First-principles data

Formula; System; Theory; Remark; Lowest segregation energy, referenced to a substitutional site in bulk RuAl (negative values favour segregation) [eV]
Ru substituting for Al at the Σ7 (321)[-111] symmetric tilt grain boundary in CsCl-type RuAl; one antisite atom per 1.00 nm²; DFT (PBEsol); not checked against measurements; -0.67